Computed values

Calculations on F_i at the C-terminated core of the 90° Shockley partial of a basal-plane dislocation in silicon carbide (P63mc, #186) (4H polytype, Burgers vector 1/3⟨1-100⟩, line along ⟨11-20⟩, glide plane (0001), core structure: glide set, with the single-period reconstruction, one defect per 12.3 Å of line) with HSE06 on r2SCAN geometries (remark: the same calculation in r2SCAN missed its lab check in Si; the clean core has a lower form, which was corrected for; the core shifts or is rebuilt, so it depends on the defects' spacing) yield a binding energy to the dislocation (positive = attractive) at a Fermi level 0.51 eV above the VBM of 5.53 eV and a binding energy to the dislocation (positive = attractive) at a Fermi level 2.61 eV above the VBM of 1.59 eV.
With DFT-r2SCAN, we obtain for Ni on Ga's site at the threading mixed (a+c) dislocation in GaN (P63mc) (Burgers vector 1/3⟨11-23⟩, line along [0001], glide plane (1-100), lowest core structure found, one defect per 10.4 Å of line) (remark: this method missed its lab check in Si; may not be converged with the cell's size) an Eb to the dislocation (q = 0, Eb > 0 attractive) of 1.51 eV and an Eb to the dislocation (q = -1, Eb > 0 attractive) of 1.56 eV.
Calculations on interstitial boron atom at the Frank partial dislocation bounding an extrinsic stacking fault in silicon (Fd-3m, #227) (Burgers vector 1/3⟨111⟩, line along ⟨110⟩, fault plane (111), core structure: 5/7 ring, with every atom fourfold, one defect per 15.4 Å of line) with HSE06 on r2SCAN geometries (remark: the same calculation in r2SCAN missed its lab check) yield a binding energy to the dislocation (positive = attractive) at a Fermi level 0.19 eV above the VBM of 1.91 eV and a binding energy to the dislocation (positive = attractive) at a Fermi level 0.8 eV above the VBM of 2.64 eV.
Calculations on Cl on an interstitial site at the 90° (edge) 1/2⟨111⟩ dislocation in molybdenum (Im-3m, #229) (b = 1/2⟨111⟩, line direction ⟨112⟩, slip plane (110), defect spacing of 7.7 Å along the line) with DFT-PBEsol (remark: the same calculation in r2SCAN missed its lab check in other metals) yield a segregation energy to the dislocation, sign chosen so that positive means attraction of 4.79 eV.